Relaxed structures from a DFT study of S on N's site next to Zn on Al's site in AlN (P63mc)

They can include metastable forms and reference structures, such as a clean host or a free molecule. Learned potentials proposed many of the starting structures, and made any amorphous part.

A periodic cell (Al149N149SZn), relaxed in DD-r2SCAN (23.6% exact exchange):
300
Lattice="15.468 0 0 -7.734 13.3956 0 0 0 14.8518" pbc="T T T"
Al -0.003 1.785 0.002
Al 9.282 1.786 0
Al 12.373 1.787 0.001
Al -1.55 4.465 0.002
Al 10.828 4.465 0.001
Al -4.641 9.824 -0.001
Al -1.55 9.824 0
Al -3.095 12.501 0
Al 3.093 12.506 0
Al 6.187 12.505 0.001
N 4.642 4.425 1.821
N 3.059 7.167 1.821
N 6.228 7.169 1.817
N 0 1.788 1.892
N 3.092 1.781 1.888
N 6.188 1.778 1.887
N 9.281 1.785 1.889
N 12.374 1.787 1.89
N -1.546 4.465 1.892
N 1.552 4.469 1.895
N 7.73 4.459 1.874
N 10.827 4.465 1.891
N -3.092 7.147 1.886
N -0.006 7.147 1.888
N 9.295 7.151 1.87
N -4.638 9.826 1.889
N -1.549 9.825 1.891
N 1.539 9.829 1.887
N 4.632 9.824 1.874
N 7.746 9.834 1.87
N -6.185 12.504 1.886
N -3.094 12.501 1.891
N -0.003 12.502 1.887
N 3.092 12.505 1.889
N 6.186 12.503 1.891
Al 4.648 6.257 2.101
Al 1.544 0.889 2.472
Al 4.64 0.889 2.473
Al 7.737 0.89 2.471
Al 10.828 0.894 2.475
Al 13.919 0.893 2.476
Al 0 3.573 2.477
Al 3.097 3.565 2.466
Al 6.192 3.565 2.462
Al 9.278 3.573 2.477
Al 12.372 3.572 2.476
Al -1.552 6.252 2.472
Al 1.542 6.259 2.466
Al 7.752 6.252 2.47
Al 10.829 6.254 2.473
Al -3.096 8.931 2.474
Al -0.004 8.934 2.473
Al 3.089 8.939 2.462
Al 6.196 8.947 2.47
Al 9.28 8.931 2.469
Al -4.642 11.609 2.474
Al -1.548 11.61 2.473
Al 1.545 11.615 2.471
Al 4.639 11.608 2.477
Al 7.736 11.611 2.473
N 7.879 6.186 4.318
S 4.651 6.258 4.322
N 6.202 9.09 4.318
N 1.536 0.885 4.363
N 4.64 0.885 4.37
N 7.745 0.878 4.363
N 10.829 0.895 4.365
N 13.919 0.898 4.366
N 3.071 3.521 4.367
N 6.209 3.519 4.364
N 0 3.573 4.369
N 9.29 3.552 4.367
N 12.376 3.569 4.366
N -1.56 6.248 4.363
N 10.862 6.248 4.362
N 1.491 6.259 4.367
N -3.093 8.932 4.366
N -0.008 8.936 4.37
N 9.285 8.934 4.365
N 3.057 8.977 4.364
N -4.64 11.61 4.366
N -1.548 11.61 4.366
N 1.539 11.628 4.362
N 4.627 11.629 4.367
N 7.748 11.642 4.362
Al -0.005 1.785 4.949
Al 12.373 1.786 4.95
Al -1.551 4.463 4.949
Al 10.828 4.464 4.945
Al 9.32 7.135 4.945
Al -4.642 9.823 4.949
Al 7.744 9.863 4.945
Al 6.186 12.505 4.945
Al 3.072 1.743 4.954
Al 6.209 1.744 4.953
Al 9.286 1.78 4.951
Al 4.643 4.207 5.049
Al 1.543 4.464 4.957
Al 7.75 4.464 4.953
Al -3.091 7.147 4.952
Al -0.048 7.149 4.954
Al 2.87 7.277 5.049
Al -1.556 9.828 4.952
Al 4.646 9.84 4.953
Al 1.52 9.865 4.953
Al -6.185 12.505 4.952
Al -3.095 12.494 4.952
Al -0.003 12.501 4.952
Al 3.09 12.512 4.951
Zn 6.475 7.312 5.087
N -0.001 1.786 6.841
N 3.089 1.779 6.846
N 6.188 1.78 6.846
N 9.279 1.782 6.843
N 12.373 1.786 6.842
N -1.548 4.466 6.841
N 10.828 4.465 6.84
N -3.093 7.146 6.844
N -0.009 7.145 6.846
N 9.286 7.142 6.846
N -4.641 9.824 6.842
N -1.55 9.825 6.843
N 1.541 9.829 6.846
N 7.734 9.831 6.846
N -6.186 12.504 6.844
N -3.095 12.5 6.843
N -0.004 12.501 6.843
N 3.089 12.505 6.843
N 6.186 12.504 6.84
N 4.635 4.43 6.89
N 1.547 4.466 6.851
N 7.732 4.461 6.852
N 3.059 7.159 6.89
N 4.635 9.825 6.852
N 6.2 7.153 7.036
Al 1.541 0.888 7.431
Al 4.639 0.887 7.43
Al 7.737 0.889 7.431
Al 10.827 0.894 7.427
Al 13.919 0.893 7.424
Al -0.007 3.569 7.427
Al 9.283 3.57 7.424
Al 12.372 3.572 7.424
Al -1.555 6.25 7.431
Al 4.641 6.252 7.443
Al 10.829 6.251 7.427
Al -3.098 8.931 7.427
Al -0.006 8.934 7.43
Al 9.276 8.929 7.424
Al -4.643 11.607 7.427
Al -1.549 11.609 7.429
Al 1.544 11.616 7.431
Al 4.639 11.614 7.424
Al 7.733 11.612 7.427
Al 3.075 3.556 7.46
Al 6.205 3.561 7.458
Al 1.523 6.245 7.46
Al 7.745 6.246 7.466
Al 6.187 8.945 7.466
Al 3.092 8.953 7.458
N 1.544 0.893 9.319
N 4.639 0.891 9.319
N 7.734 0.891 9.319
N 10.827 0.894 9.317
N 13.92 0.895 9.316
N -0.004 3.571 9.317
N 3.085 3.565 9.34
N 6.189 3.567 9.34
N 9.285 3.567 9.316
N 12.374 3.571 9.316
N -1.549 6.25 9.319
N 1.535 6.249 9.34
N 4.621 6.241 9.34
N 10.833 6.25 9.317
N -3.094 8.931 9.317
N -0.004 8.931 9.319
N 3.09 8.936 9.34
N 9.281 8.931 9.317
N -4.641 11.61 9.317
N -1.548 11.61 9.318
N 1.544 11.612 9.319
N 4.637 11.617 9.316
N 7.734 11.616 9.317
N 7.753 6.239 9.356
N 6.185 8.955 9.356
Al -0.004 1.785 9.903
Al 3.09 1.776 9.909
Al 6.187 1.777 9.907
Al 9.282 1.784 9.902
Al 12.374 1.787 9.901
Al -1.55 4.464 9.903
Al 1.536 4.46 9.912
Al 4.636 4.461 9.915
Al 7.744 4.457 9.913
Al 10.829 4.464 9.9
Al -3.095 7.145 9.902
Al -0.011 7.148 9.909
Al 3.087 7.144 9.915
Al 6.187 7.145 9.879
Al 9.291 7.147 9.907
Al -4.641 9.824 9.9
Al -1.551 9.825 9.903
Al 1.538 9.829 9.907
Al 4.638 9.838 9.913
Al 7.74 9.832 9.907
Al -6.188 12.503 9.902
Al -3.095 12.5 9.903
Al -0.002 12.502 9.904
Al 3.092 12.506 9.902
Al 6.186 12.505 9.9
N -0.002 1.786 11.793
N 3.092 1.779 11.794
N 6.186 1.777 11.792
N 9.281 1.784 11.792
N 12.374 1.787 11.792
N -1.548 4.465 11.793
N 1.539 4.462 11.795
N 4.638 4.462 11.809
N 7.74 4.456 11.795
N 10.829 4.464 11.79
N -3.093 7.146 11.791
N -0.008 7.148 11.794
N 3.089 7.146 11.809
N 6.185 7.144 11.79
N 9.291 7.149 11.792
N -4.638 9.826 11.789
N -1.549 9.825 11.792
N 1.537 9.829 11.792
N 4.635 9.835 11.795
N 7.742 9.831 11.792
N -6.186 12.504 11.791
N -3.094 12.501 11.792
N -0.002 12.502 11.793
N 3.091 12.505 11.792
N 6.186 12.506 11.79
Al 1.543 0.891 12.378
Al 4.639 0.889 12.378
Al 7.736 0.891 12.377
Al 10.828 0.894 12.377
Al 13.919 0.894 12.378
Al -0.006 3.57 12.381
Al 3.083 3.564 12.367
Al 6.195 3.563 12.365
Al 9.286 3.569 12.378
Al 12.373 3.572 12.378
Al 1.534 6.248 12.368
Al 7.743 6.249 12.353
Al -1.551 6.251 12.378
Al 4.643 6.254 12.376
Al 10.831 6.25 12.375
Al -3.095 8.931 12.376
Al -0.005 8.933 12.378
Al 3.089 8.944 12.365
Al 6.189 8.94 12.353
Al 9.285 8.934 12.373
Al -4.641 11.609 12.376
Al -1.549 11.609 12.377
Al 1.545 11.614 12.377
Al 4.639 11.617 12.378
Al 7.734 11.614 12.375
N 6.199 3.558 14.247
N 7.751 6.246 14.238
N 3.087 8.949 14.247
N 6.19 8.95 14.238
N 1.543 0.892 14.267
N 4.639 0.891 14.268
N 7.737 0.891 14.266
N 10.828 0.894 14.267
N 13.92 0.895 14.268
N -0.003 3.571 14.271
N 3.079 3.561 14.252
N 9.286 3.569 14.265
N 12.374 3.572 14.268
N -1.55 6.25 14.267
N 1.529 6.245 14.252
N 10.834 6.248 14.262
N 4.641 6.253 14.296
N -3.094 8.931 14.266
N -0.003 8.932 14.268
N 9.284 8.933 14.258
N -4.641 11.61 14.266
N -1.548 11.61 14.267
N 1.545 11.614 14.266
N 4.64 11.617 14.265
N 7.734 11.618 14.262
Al 3.089 1.778 14.849
Al 6.191 1.779 14.848
Al 4.642 4.423 14.792
Al 1.543 4.464 14.849
Al 7.738 4.464 14.838
Al -0.01 7.146 14.849
Al 9.29 7.147 14.84
Al 3.057 7.168 14.792
Al 6.23 7.17 14.792
Al 1.541 9.832 14.848
Al 4.64 9.829 14.838
Al 7.74 9.832 14.84
Al -3.095 7.146 14.85
Al -6.188 12.502 14.85
Al -0.002 12.503 14.85

A periodic cell (Al149N149SZn, charge +1, net moment 1 μB), relaxed in r2SCAN:
300
Lattice="15.5355 0 0 -7.7677 13.4541 0 0 0 14.9367" pbc="T T T"
Al -0.003 1.793 0.001
Al 9.323 1.792 -0.001
Al 12.428 1.794 0
Al -1.556 4.484 0.001
Al 10.877 4.483 0.001
Al -3.107 7.177 -0.001
Al -4.659 9.868 0
Al -1.557 9.868 0
Al -6.214 12.558 -0.001
Al -3.108 12.555 0
Al 3.105 12.561 -0.001
Al 6.213 12.561 0.001
N 4.662 4.446 1.841
N 3.074 7.198 1.841
N 6.252 7.199 1.841
N 0 1.796 1.901
N 3.106 1.788 1.897
N 6.215 1.785 1.896
N 9.321 1.792 1.898
N 12.428 1.795 1.899
N -1.553 4.485 1.901
N 1.559 4.489 1.904
N 7.764 4.48 1.894
N 10.874 4.484 1.901
N -3.106 7.178 1.896
N -0.006 7.179 1.897
N 9.331 7.179 1.894
N -4.66 9.868 1.9
N -1.557 9.868 1.899
N 1.545 9.873 1.896
N 4.653 9.867 1.894
N 7.775 9.874 1.894
N -6.212 12.558 1.896
N -3.108 12.555 1.899
N -0.004 12.556 1.896
N 3.105 12.559 1.898
N 6.213 12.558 1.901
Al 4.663 6.281 2.121
Al 1.55 0.894 2.485
Al 4.66 0.891 2.486
Al 7.771 0.892 2.484
Al 10.876 0.898 2.488
Al 13.98 0.9 2.49
Al -0.001 3.588 2.491
Al 3.106 3.577 2.48
Al 6.217 3.574 2.478
Al 9.324 3.583 2.49
Al 12.429 3.586 2.49
Al -1.559 6.278 2.485
Al 1.543 6.284 2.48
Al 7.782 6.274 2.477
Al 10.883 6.277 2.489
Al -3.108 8.97 2.488
Al -0.007 8.973 2.486
Al 3.096 8.981 2.478
Al 6.216 8.985 2.477
Al 9.325 8.972 2.488
Al -4.662 11.661 2.488
Al -1.555 11.66 2.487
Al 1.55 11.667 2.484
Al 4.657 11.667 2.49
Al 7.77 11.669 2.489
N 1.543 0.89 4.385
N 4.66 0.889 4.392
N 7.78 0.882 4.385
N 10.878 0.9 4.388
N 13.98 0.903 4.389
N 3.084 3.537 4.39
N 6.238 3.533 4.39
N 0.001 3.589 4.392
N 9.334 3.567 4.39
N 12.432 3.585 4.389
N 7.915 6.211 4.367
N -1.566 6.274 4.385
N 1.498 6.286 4.39
S 4.677 6.289 4.37
N 10.911 6.274 4.387
N -3.107 8.97 4.39
N -0.008 8.974 4.392
N 3.07 9.019 4.39
N 9.326 8.973 4.394
N 6.229 9.132 4.367
N -4.66 11.661 4.39
N -1.555 11.66 4.389
N 1.546 11.68 4.385
N 4.648 11.683 4.39
N 7.781 11.695 4.387
Al 3.085 1.749 4.982
Al 6.236 1.745 4.982
Al -0.004 1.794 4.978
Al 9.329 1.784 4.979
Al 12.428 1.795 4.978
Al -1.557 4.483 4.978
Al 1.548 4.482 4.986
Al 7.788 4.459 4.983
Al 10.881 4.48 4.975
Al -3.1 7.178 4.981
Al -0.05 7.181 4.982
Al 9.381 7.173 4.981
Al -4.655 9.871 4.979
Al -1.562 9.872 4.981
Al 1.521 9.911 4.982
Al 4.648 9.898 4.983
Al 7.795 9.921 4.981
Al -3.108 12.549 4.981
Al -6.209 12.564 4.981
Al -0.004 12.556 4.98
Al 3.101 12.57 4.979
Al 6.213 12.566 4.975
Al 4.662 4.214 5.077
Al 2.873 7.313 5.077
Zn 6.52 7.353 5.054
N 0 1.794 6.879
N 3.104 1.787 6.883
N 6.216 1.787 6.883
N 9.321 1.789 6.88
N 12.427 1.794 6.879
N 4.656 4.447 6.927
N -1.554 4.486 6.879
N 1.555 4.486 6.888
N 7.768 4.477 6.889
N 10.876 4.485 6.879
N -3.104 7.179 6.881
N -0.008 7.178 6.883
N 3.071 7.192 6.927
N 9.333 7.175 6.886
N -4.66 9.868 6.88
N -1.557 9.868 6.88
N 1.547 9.873 6.883
N 4.654 9.872 6.889
N 7.773 9.878 6.886
N -6.211 12.56 6.881
N -3.108 12.555 6.88
N -0.004 12.556 6.88
N 3.102 12.56 6.88
N 6.214 12.56 6.878
N 6.234 7.188 7.057
Al 1.548 0.894 7.475
Al 4.659 0.89 7.474
Al 7.772 0.891 7.474
Al 10.876 0.898 7.471
Al 13.98 0.9 7.468
Al -0.007 3.585 7.47
Al 3.084 3.567 7.503
Al 6.232 3.569 7.502
Al 9.331 3.579 7.47
Al 12.429 3.586 7.468
Al -1.56 6.277 7.475
Al 1.524 6.271 7.503
Al 4.635 6.265 7.473
Al 7.809 6.257 7.496
Al 10.887 6.275 7.473
Al -3.108 8.971 7.471
Al -0.008 8.973 7.474
Al 3.099 8.995 7.502
Al 6.216 9.017 7.496
Al 9.326 8.973 7.47
Al -4.66 11.66 7.471
Al -1.556 11.66 7.472
Al 1.55 11.668 7.474
Al 4.657 11.675 7.47
Al 7.77 11.674 7.473
N 1.551 0.897 9.372
N 4.659 0.895 9.371
N 7.768 0.896 9.371
N 10.875 0.898 9.369
N 13.981 0.898 9.368
N -0.003 3.587 9.369
N 3.1 3.583 9.391
N 6.217 3.583 9.39
N 9.325 3.585 9.369
N 12.428 3.588 9.368
N -1.556 6.278 9.372
N 1.545 6.276 9.391
N 4.653 6.275 9.378
N 7.776 6.273 9.395
N 10.878 6.277 9.371
N -3.108 8.97 9.37
N -0.003 8.97 9.371
N 3.104 8.976 9.39
N 6.213 8.981 9.395
N 9.322 8.971 9.37
N -4.662 11.661 9.37
N -1.555 11.661 9.37
N 1.552 11.663 9.371
N 4.659 11.666 9.369
N 7.767 11.665 9.371
Al -0.003 1.794 9.961
Al 3.104 1.784 9.967
Al 6.214 1.782 9.965
Al 9.323 1.791 9.96
Al 12.428 1.795 9.959
Al -1.556 4.484 9.961
Al 1.542 4.479 9.97
Al 4.658 4.477 9.969
Al 7.777 4.473 9.968
Al 10.878 4.483 9.96
Al -3.106 7.177 9.961
Al -0.011 7.18 9.967
Al 3.099 7.178 9.969
Al 6.213 7.176 9.956
Al 9.335 7.181 9.963
Al -4.658 9.869 9.959
Al -1.557 9.868 9.961
Al 1.543 9.874 9.965
Al 4.654 9.882 9.968
Al 7.778 9.877 9.963
Al -6.213 12.559 9.961
Al -3.108 12.555 9.961
Al -0.002 12.557 9.962
Al 3.105 12.562 9.96
Al 6.213 12.562 9.96
N -0.002 1.794 11.86
N 3.106 1.788 11.86
N 6.213 1.787 11.859
N 9.321 1.793 11.859
N 12.428 1.795 11.858
N -1.555 4.485 11.86
N 1.547 4.482 11.861
N 4.66 4.486 11.872
N 7.773 4.481 11.86
N 10.876 4.484 11.859
N -3.108 7.177 11.859
N -0.007 7.179 11.86
N 3.107 7.175 11.872
N 6.212 7.175 11.865
N 9.326 7.178 11.859
N -4.661 9.867 11.858
N -1.556 9.867 11.859
N 1.546 9.87 11.859
N 4.659 9.874 11.86
N 7.772 9.87 11.859
N -6.214 12.557 11.859
N -3.108 12.556 11.859
N -0.002 12.557 11.859
N 3.105 12.559 11.859
N 6.213 12.559 11.859
Al 1.55 0.895 12.449
Al 4.659 0.892 12.45
Al 7.769 0.894 12.448
Al 10.875 0.898 12.448
Al 13.98 0.899 12.449
Al 3.096 3.579 12.439
Al 6.221 3.578 12.436
Al 9.328 3.584 12.45
Al 12.429 3.587 12.449
Al -1.558 6.278 12.449
Al 1.54 6.275 12.439
Al 7.777 6.275 12.434
Al 10.879 6.277 12.447
Al -3.108 8.97 12.448
Al -0.006 8.972 12.45
Al 3.102 8.982 12.436
Al 6.215 8.98 12.434
Al 9.325 8.972 12.446
Al -4.661 11.661 12.448
Al -1.555 11.66 12.448
Al 1.551 11.665 12.448
Al 4.66 11.669 12.45
Al 7.767 11.666 12.447
Al -0.006 3.585 12.452
Al 4.66 6.279 12.455
N 1.55 0.896 14.347
N 4.66 0.895 14.348
N 7.77 0.895 14.346
N 10.875 0.898 14.346
N 13.981 0.898 14.348
N 3.094 3.578 14.334
N 6.226 3.576 14.331
N 9.325 3.586 14.348
N 12.428 3.588 14.348
N -1.558 6.277 14.347
N 1.538 6.274 14.334
N 7.783 6.273 14.33
N 10.878 6.277 14.346
N -3.109 8.97 14.347
N -0.003 8.971 14.348
N 3.102 8.987 14.331
N 6.216 8.987 14.33
N 9.321 8.97 14.347
N -4.662 11.66 14.347
N -1.555 11.66 14.347
N 1.552 11.665 14.346
N 4.66 11.665 14.348
N 7.767 11.665 14.346
N -0.003 3.587 14.351
N 4.661 6.28 14.382
Al 3.103 1.785 14.933
Al 6.217 1.783 14.933
Al 4.66 4.442 14.882
Al 1.549 4.483 14.933
Al 7.773 4.48 14.927
Al -0.011 7.178 14.933
Al 3.069 7.198 14.882
Al 6.253 7.199 14.884
Al 9.33 7.175 14.93
Al 1.545 9.876 14.933
Al 4.658 9.874 14.927
Al 7.771 9.876 14.93
Al -0.003 12.557 14.935

A periodic cell (Al149N149SZn), relaxed in r2SCAN:
300
Lattice="15.5355 0 0 -7.7677 13.4541 0 0 0 14.9367" pbc="T T T"
Al -0.003 1.793 0.003
Al 9.323 1.794 0.001
Al 12.427 1.794 0.002
Al -1.557 4.484 0.003
Al 10.875 4.485 0.002
Al -3.109 7.177 -0.001
Al -4.661 9.867 0
Al -1.557 9.867 0.001
Al -6.215 12.557 -0.001
Al -3.109 12.555 0.001
Al -0.002 12.557 -0.001
Al 3.107 12.56 0.001
Al 6.214 12.559 0.002
N 4.662 4.445 1.832
N 3.073 7.198 1.833
N 6.255 7.2 1.827
N 0 1.796 1.902
N 3.106 1.789 1.898
N 6.215 1.786 1.897
N 9.321 1.793 1.899
N 12.428 1.795 1.9
N -1.553 4.485 1.902
N 1.559 4.489 1.904
N 7.764 4.479 1.884
N 10.874 4.485 1.901
N -3.105 7.178 1.896
N -0.006 7.178 1.898
N 9.335 7.182 1.88
N -4.658 9.869 1.899
N -1.556 9.868 1.9
N 1.546 9.872 1.897
N 4.653 9.867 1.884
N 7.779 9.876 1.88
N -6.212 12.559 1.896
N -3.108 12.556 1.9
N -0.003 12.556 1.897
N 3.105 12.559 1.899
N 6.213 12.558 1.901
Al 4.668 6.284 2.123
Al 1.551 0.893 2.487
Al 4.661 0.893 2.488
Al 7.771 0.894 2.486
Al 10.875 0.898 2.49
Al 13.98 0.897 2.491
Al 0 3.589 2.492
Al 3.11 3.581 2.481
Al 6.219 3.581 2.478
Al 9.318 3.588 2.492
Al 12.426 3.588 2.491
Al -1.559 6.279 2.487
Al 1.548 6.286 2.481
Al 7.785 6.279 2.484
Al 10.876 6.281 2.489
Al -3.109 8.97 2.489
Al -0.004 8.973 2.488
Al 3.103 8.978 2.478
Al 6.223 8.985 2.484
Al 9.321 8.97 2.484
Al -4.662 11.659 2.489
Al -1.555 11.66 2.488
Al 1.552 11.666 2.486
Al 4.659 11.659 2.492
Al 7.77 11.661 2.489
N 7.912 6.214 4.342
N 6.229 9.128 4.342
N 1.543 0.889 4.387
N 4.66 0.888 4.394
N 7.779 0.882 4.387
N 10.876 0.899 4.389
N 13.98 0.901 4.39
N 3.085 3.537 4.391
N 6.236 3.535 4.388
N 0 3.589 4.393
N 9.33 3.568 4.391
N 12.43 3.585 4.39
N -1.567 6.275 4.387
N 1.498 6.286 4.391
S 4.677 6.289 4.351
N 10.908 6.276 4.387
N -3.107 8.971 4.39
N -0.008 8.975 4.394
N 3.071 9.016 4.388
N 9.326 8.973 4.388
N -4.66 11.661 4.39
N -1.555 11.661 4.39
N 1.545 11.679 4.386
N 4.647 11.679 4.391
N 7.782 11.692 4.387
Al -0.005 1.792 4.979
Al 3.086 1.751 4.983
Al 6.236 1.752 4.982
Al 9.327 1.788 4.98
Al 12.427 1.794 4.979
Al -1.558 4.483 4.978
Al 1.55 4.483 4.986
Al 7.783 4.484 4.982
Al 10.875 4.484 4.975
Al -3.105 7.178 4.981
Al -0.048 7.18 4.983
Al 9.359 7.167 4.975
Al -4.662 9.866 4.978
Al -1.562 9.871 4.981
Al 1.527 9.907 4.982
Al 4.667 9.882 4.982
Al 7.778 9.904 4.975
Al -3.109 12.549 4.981
Al -6.212 12.559 4.981
Al -0.003 12.556 4.981
Al 3.104 12.566 4.98
Al 6.213 12.559 4.975
Al 4.663 4.228 5.078
Al 2.885 7.307 5.078
Zn 6.504 7.344 5.118
N -0.001 1.794 6.88
N 3.103 1.787 6.884
N 6.215 1.787 6.884
N 9.32 1.79 6.881
N 12.427 1.794 6.88
N 4.655 4.449 6.928
N -1.555 4.486 6.88
N 1.554 4.486 6.889
N 7.766 4.481 6.89
N 10.875 4.484 6.878
N -3.106 7.178 6.882
N -0.009 7.177 6.884
N 3.073 7.19 6.928
N 9.327 7.173 6.885
N -4.662 9.867 6.88
N -1.557 9.868 6.881
N 1.547 9.872 6.884
N 4.656 9.868 6.89
N 7.768 9.874 6.885
N -6.213 12.558 6.882
N -3.108 12.555 6.881
N -0.004 12.556 6.881
N 3.102 12.559 6.881
N 6.213 12.559 6.878
N 6.227 7.184 7.073
Al 1.547 0.892 7.474
Al 4.66 0.891 7.473
Al 7.771 0.893 7.474
Al 10.875 0.898 7.47
Al 13.979 0.897 7.468
Al -0.007 3.585 7.47
Al 3.089 3.572 7.503
Al 6.231 3.577 7.501
Al 9.324 3.586 7.468
Al 12.426 3.587 7.468
Al -1.562 6.277 7.474
Al 1.53 6.272 7.503
Al 4.661 6.28 7.485
Al 7.779 6.273 7.508
Al 10.876 6.278 7.47
Al -3.111 8.97 7.47
Al -0.006 8.973 7.473
Al 3.105 8.991 7.501
Al 6.214 8.984 7.508
Al 9.317 8.968 7.467
Al -4.663 11.658 7.47
Al -1.556 11.66 7.472
Al 1.551 11.666 7.474
Al 4.659 11.665 7.468
Al 7.767 11.663 7.47
N 1.55 0.897 9.372
N 4.659 0.895 9.371
N 7.768 0.895 9.372
N 10.875 0.898 9.37
N 13.98 0.899 9.368
N -0.004 3.586 9.369
N 3.098 3.581 9.391
N 6.216 3.583 9.392
N 9.326 3.582 9.369
N 12.428 3.587 9.368
N -1.556 6.277 9.372
N 1.542 6.276 9.391
N 4.641 6.268 9.391
N 7.787 6.266 9.407
N 10.88 6.277 9.37
N -3.108 8.97 9.369
N -0.004 8.97 9.371
N 3.103 8.975 9.392
N 6.212 8.993 9.407
N 9.321 8.97 9.37
N -4.662 11.661 9.369
N -1.555 11.66 9.371
N 1.551 11.663 9.372
N 4.657 11.668 9.369
N 7.768 11.667 9.37
Al 6.214 7.176 9.937
Al -0.004 1.793 9.96
Al 3.104 1.784 9.966
Al 6.214 1.786 9.964
Al 9.323 1.792 9.959
Al 12.428 1.794 9.958
Al -1.557 4.483 9.96
Al 1.543 4.48 9.969
Al 4.657 4.481 9.972
Al 7.778 4.477 9.97
Al 10.876 4.484 9.958
Al -3.108 7.176 9.959
Al -0.011 7.179 9.966
Al 3.101 7.175 9.972
Al 9.331 7.178 9.964
Al -4.662 9.867 9.957
Al -1.558 9.867 9.96
Al 1.545 9.872 9.964
Al 4.658 9.88 9.97
Al 7.774 9.875 9.964
Al -6.215 12.557 9.959
Al -3.109 12.555 9.96
Al -0.002 12.557 9.961
Al 3.106 12.561 9.959
Al 6.213 12.56 9.958
N -0.002 1.794 11.86
N 3.106 1.787 11.86
N 6.213 1.785 11.858
N 9.321 1.792 11.858
N 12.428 1.795 11.858
N -1.555 4.485 11.86
N 1.546 4.481 11.861
N 4.659 4.481 11.874
N 7.774 4.476 11.861
N 10.876 4.484 11.857
N -3.106 7.177 11.858
N -0.008 7.179 11.86
N 3.102 7.177 11.874
N 6.212 7.175 11.856
N 9.331 7.18 11.859
N -4.658 9.869 11.855
N -1.556 9.868 11.859
N 1.544 9.871 11.858
N 4.655 9.877 11.861
N 7.776 9.874 11.858
N -6.213 12.559 11.858
N -3.108 12.556 11.859
N -0.002 12.557 11.859
N 3.105 12.56 11.858
N 6.213 12.56 11.857
Al 1.55 0.895 12.45
Al 4.66 0.893 12.45
Al 7.769 0.895 12.449
Al 10.875 0.898 12.449
Al 13.98 0.897 12.449
Al 3.097 3.58 12.439
Al 6.222 3.578 12.436
Al 9.326 3.585 12.45
Al 12.427 3.587 12.449
Al -1.558 6.278 12.45
Al 1.541 6.275 12.439
Al 4.663 6.281 12.446
Al 7.776 6.277 12.425
Al 10.878 6.278 12.447
Al -3.109 8.97 12.447
Al -0.005 8.972 12.45
Al 3.102 8.982 12.436
Al 6.216 8.979 12.425
Al 9.325 8.973 12.445
Al -4.661 11.66 12.447
Al -1.555 11.66 12.449
Al 1.552 11.664 12.449
Al 4.66 11.668 12.45
Al 7.768 11.665 12.447
Al -0.006 3.585 12.453
N 1.55 0.896 14.348
N 4.66 0.895 14.348
N 7.77 0.895 14.347
N 10.875 0.898 14.347
N 13.981 0.899 14.349
N 3.092 3.577 14.333
N 6.226 3.574 14.327
N 9.327 3.585 14.346
N 12.428 3.587 14.349
N -1.557 6.277 14.348
N 1.536 6.273 14.333
N 7.785 6.273 14.319
N 10.881 6.276 14.343
N -3.108 8.97 14.346
N -0.003 8.971 14.348
N 3.1 8.988 14.327
N 6.217 8.988 14.319
N 9.325 8.972 14.339
N -4.661 11.661 14.346
N -1.555 11.66 14.348
N 1.552 11.665 14.347
N 4.66 11.668 14.346
N 7.767 11.668 14.343
N -0.003 3.587 14.352
N 4.661 6.28 14.373
Al 3.103 1.786 14.935
Al 6.217 1.787 14.934
Al 4.662 4.444 14.879
Al 1.55 4.483 14.934
Al 7.772 4.483 14.925
Al -0.009 7.177 14.935
Al 3.071 7.198 14.879
Al 6.255 7.2 14.879
Al 9.33 7.178 14.926
Al 1.548 9.874 14.934
Al 4.661 9.872 14.925
Al 7.773 9.874 14.926
